{"formula": "NbCl5 adsorbate on a fluorinated α-Al2O3(0001) slab, 15.3 bridging F atoms/nm²", "case": "coverage 0.73 per nm², intact", "xc": "r2SCAN+rVV10", "shortest nonbonded distance from adsorbate Nb to surface F [Å]": 3.64, "largest change in Nb-Cl bond length on adsorption [Å]": -0.036}